Computed values

AMSET without the carriers' screening of phonons (r2SCAN's bands fitted to HSE06's, with spin-orbit coupling) gives MgGa2Te4 in I-4 a ratio of POP to total scattering rate for holes in the pristine crystal at T = 600 K of 92 %, an AMSET peak σS² along the most favorable axis divided by σS² along the least favorable axis at equal p-type doping and 600 K of 1.0, an AMSET best-axis power factor S²σ at optimal hole doping at 600 K of 14.2 μW/(cm K²), a σ (p = 10¹⁹ cm⁻³, 600 K, AMSET) of 30 S/cm and an AMSET-calculated mobility at 600 K for a hole concentration of 10¹⁹ cm⁻³ of 19 cm²/Vs.
AMSET without the carriers' screening of phonons (r2SCAN's bands fitted to HSE06's, with spin-orbit coupling) predicts that monoclinic Cd2P3SbSn2 in C2, no. 5 has a ratio of POP to total scattering rate for holes in the pristine crystal at T = 600 K of 89 %, an AMSET peak σS² along the most favorable axis divided by σS² along the least favorable axis at equal p-type doping and 600 K of 1.3, an AMSET best-axis power factor S²σ at optimal hole doping at 600 K of 35.3 μW/(cm K²), a σ (p = 10¹⁹ cm⁻³, 600 K, AMSET) of 88 S/cm and an AMSET-calculated mobility at 600 K for a hole concentration of 10¹⁹ cm⁻³ of 55 cm²/Vs.